Computed values

Crystal; Symmetry; Method; Electron effective mass along a direction 19° from [101] [m_0]; Electron effective mass along a direction 22° from [01−1] [m_0]; Effective electron mass at 17° to the a* axis [m_0]
C10H23NOZn; P-1, no. 2; r²SCAN+rVV10; 0.70; 1.2; 4.2